{"compound": "Al_ad on Al/Zr-terminated L1_2-Al₃Zr(100)", "system": "ideal surface with the energetically preferred termination", "method": "DFT-r2SCAN", "remark": "not checked against measurements", "Vineyard prefactor [THz]": 8.2, "TS imaginary frequency (magnitude) [THz]": 2.1}
{"compound": "Si adatom on the Pt-terminated (101) surface of I4/mmm Pt₂Si", "system": "ideal surface with the energetically preferred termination", "method": "DFT-r2SCAN", "remark": "not checked against measurements; this ideal face wouldn't be stable in equilibrium", "harmonic TST attempt frequency for the [010] hop [THz]": 3.4, "absolute value of the imaginary vibrational frequency at the transition state, along [010] [THz]": 2.3}
{"compound": "the Os vacancy on Al-terminated CsCl-type OsAl(111)", "system": "ideal cut, lowest-energy termination", "method": "DFT-r2SCAN", "remark": "not checked against measurements; may depend on the cell's size; uses lower magnetic states in which it wasn't relaxed; this ideal face wouldn't be stable in equilibrium", "Vineyard prefactor [THz]": 0.91, "TS imaginary frequency (magnitude) [THz]": 1.7}
{"compound": "the Au adatom on Al-terminated fluorite AuAl2(111)", "system": "ideal cut, lowest-energy termination", "method": "DFT-r2SCAN", "remark": "not checked against measurements; this ideal face wouldn't be stable in equilibrium", "Vineyard prefactor [THz]": 2.6, "TS imaginary frequency (magnitude) [THz]": 0.9}
{"compound": "Cu adatom on Al-terminated θ-CuAl2(001)", "system": "ideal surface with the energetically preferred termination", "method": "DFT-r2SCAN", "remark": "not checked against measurements", "Vineyard prefactor [THz]": 5.1, "TS imaginary frequency (magnitude) [THz]": 1.7}
{"compound": "calcium adatom on the calcium-terminated (100) face of C15-phase Al₂Ca", "system": "ideal surface with the energetically preferred termination", "method": "DFT-r2SCAN", "remark": "not checked against measurements; uses lower magnetic states in which it wasn't relaxed; this ideal face wouldn't be stable in equilibrium", "Vineyard attempt frequency (along the faster of two perpendicular surface axes) [THz]": 3.1, "magnitude of the saddle's imaginary frequency (along the faster of two perpendicular surface axes) [THz]": 1.6}
{"compound": "cobalt disilicide (CoSi₂)", "space_group": "Fm3̄m", "system": "cobalt vacancy", "method": "DFT-r2SCAN", "remark": "not checked against measurements; the vibrations may not be converged with the k-points; an unusually small prefactor, for which the harmonic approximation is untested", "Vineyard attempt frequency [THz]": 0.066}
{"compound": "Si adatom on Rh-terminated Pnma Rh2Si(100)", "system": "ideal surface with the energetically preferred termination", "method": "DFT-r2SCAN", "remark": "not checked against measurements", "attempt frequency ν0 (Vineyard) across [010] [THz]": 35, "abs(ν‡), imaginary mode at the transition state, across [010] [THz]": 1.4}
{"compound": "the Al adatom on Al/Cu-terminated C2/m CuAl(20-1)", "system": "top atoms shifted to the lowest form found in the cut's own cell, cell with β = 125°", "method": "DFT-r2SCAN", "remark": "not checked against measurements; this form of the face wouldn't be stable in equilibrium", "harmonic TST attempt frequency for the [01̄0] hop [THz]": 2.6, "absolute value of the imaginary vibrational frequency at the transition state, along [01̄0] [THz]": 3.3}
{"compound": "vacancy left by removing one Al atom from the Al/Ni-terminated (110) surface of CsCl-type NiAl", "system": "ideal bulk-truncated surface", "method": "DFT-r2SCAN", "remark": "not checked against measurements", "harmonic TST attempt frequency for the [001] hop [THz]": 18, "absolute value of the imaginary vibrational frequency at the transition state, along [001] [THz]": 3.9}
{"compound": "adsorbed Nb atom on the Si termination of C40 NbSi₂(101̄0)", "system": "terminating atoms displaced, lowest energy found at the periodicity of the truncated bulk", "method": "DFT-r2SCAN", "remark": "not checked against measurements; its lowest form is Nb on Si's site plus Si adatom; a lower path may exist; uses lower magnetic states in which it wasn't relaxed", "attempt frequency ν0 (Vineyard) across [010] [THz]": 40, "abs(ν‡), imaginary mode at the transition state, across [010] [THz]": 3.5}
{"compound": "adsorbed Si atom on C49 ZrSi₂(021) with Si termination", "system": "ideal bulk-truncated surface", "method": "DFT-r2SCAN", "remark": "not checked against measurements; a lower path may exist; another, rearranged cut of this plane is lower; this ideal face wouldn't be stable in equilibrium", "attempt frequency ν0 (Vineyard) across [100] [THz]": 31, "abs(ν‡), imaginary mode at the transition state, across [100] [THz]": 3.2}
{"compound": "Si vacancy on the Pd/Si-terminated (112̄1) surface of Fe₂P-type Pd₂Si", "system": "terminating atoms displaced, lowest energy found at the periodicity of the truncated bulk", "method": "DFT-r2SCAN", "remark": "not checked against measurements; the vibrations may not be converged with the k-points; may depend on the cell's size; may not be converged with the cell's size; the crystal distorts easily, so it may depend on the cell; may be far off, as the crystal is nearly unstable", "attempt frequency ν0 (Vineyard) across [112̄] [THz]": 57}
{"compound": "the Si vacancy on Rh/Si-terminated MnP-type RhSi(010)", "system": "ideal cut", "method": "DFT-r2SCAN", "remark": "not checked against measurements; a lower path may exist", "harmonic TST attempt frequency for the [100] hop [THz]": 47, "absolute value of the imaginary vibrational frequency at the transition state, along [100] [THz]": 4.1}
{"compound": "the Mo adatom on Mo/Si-terminated A15 Mo3Si(100)", "system": "ideal cut, lowest-energy termination", "method": "DFT-r2SCAN", "remark": "not checked against measurements", "Vineyard attempt frequency (along the slower of two perpendicular surface axes) [THz]": 2.6, "magnitude of the saddle's imaginary frequency (along the slower of two perpendicular surface axes) [THz]": 2.0}
{"compound": "the Hf adatom on Al-terminated D022 Al3Hf(112)", "system": "top atoms shifted to the lowest form found in the cut's own cell", "method": "DFT-r2SCAN", "remark": "not checked against measurements; its lowest form is Hf on Al's site plus Al adatom; a lower path may exist; no saddle was resolved above the path's highest minimum; the saddle point is unconfirmed; uses lower magnetic states in which it wasn't relaxed", "attempt frequency ν0 (Vineyard) across [111̄] [THz]": 17, "abs(ν‡), imaginary mode at the transition state, across [111̄] [THz]": 0.7}
{"compound": "Al vacancy on Li-terminated L12 Al3Li(100)", "system": "terminating atoms displaced, lowest energy found at the periodicity of the truncated bulk", "method": "DFT-r2SCAN", "remark": "not checked against measurements; this form of the face wouldn't be stable in equilibrium", "Vineyard prefactor [THz]": 26, "TS imaginary frequency (magnitude) [THz]": 2.5}
{"compound": "the Al adatom on Al/Zr-terminated CrB-type ZrAl(001)", "system": "ideal cut", "method": "DFT-r2SCAN", "remark": "not checked against measurements; may include the magnetism of the slab's underside; no saddle was resolved above the path's highest minimum; the saddle point is unconfirmed; uses lower magnetic states in which it wasn't relaxed; this ideal face wouldn't be stable in equilibrium", "attempt frequency ν0 (Vineyard) across [100] [THz]": 170, "abs(ν‡), imaginary mode at the transition state, across [100] [THz]": 0.2}
{"compound": "single vacancy at the (311) surface of face-centered cubic aluminum", "system": "ideal bulk-truncated surface", "method": "DFT-r2SCAN", "remark": "not checked against measurements", "harmonic TST attempt frequency for the [01̄1] hop [THz]": 14, "absolute value of the imaginary vibrational frequency at the transition state, along [01̄1] [THz]": 1.3}
{"compound": "the Si adatom on Ru/Si-terminated CsCl-type RuSi(110)", "system": "ideal cut", "method": "DFT-r2SCAN", "remark": "not checked against measurements", "harmonic TST attempt frequency for the [001] hop [THz]": 1.2, "absolute value of the imaginary vibrational frequency at the transition state, along [001] [THz]": 3.0}
{"compound": "the Lu adatom on Al/Lu-terminated L12 Al3Lu(111)", "system": "ideal cut", "method": "DFT-r2SCAN", "remark": "not checked against measurements; this ideal face wouldn't be stable in equilibrium", "Vineyard prefactor [THz]": 16, "TS imaginary frequency (magnitude) [THz]": 1.2}
{"compound": "the Si adatom on Hf/Si-terminated C49 HfSi2(001)", "system": "ideal cut", "method": "DFT-r2SCAN", "remark": "not checked against measurements; uses lower magnetic states in which it wasn't relaxed; this ideal face wouldn't be stable in equilibrium", "harmonic TST attempt frequency for the [100] hop [THz]": 11, "absolute value of the imaginary vibrational frequency at the transition state, along [100] [THz]": 2.1}
{"compound": "intermetallic Pd₂Al₃", "space_group": "P3̄m1", "system": "Pd–Al vacancy pair", "method": "DFT-r2SCAN", "remark": "not checked against measurements; a lower path may exist; an unusually large prefactor, for which the harmonic approximation is untested", "effective attempt frequency from the Vineyard formula, c direction [THz]": 2200}
{"compound": "Sc vacancy on Al/Sc-terminated C15 Al2Sc(110)", "system": "ideal surface with the energetically preferred termination", "method": "DFT-r2SCAN", "remark": "not checked against measurements; uses lower magnetic states in which it wasn't relaxed; this ideal face wouldn't be stable in equilibrium", "harmonic TST attempt frequency for the [1̄10] hop [THz]": 15, "absolute value of the imaginary vibrational frequency at the transition state, along [1̄10] [THz]": 3.0}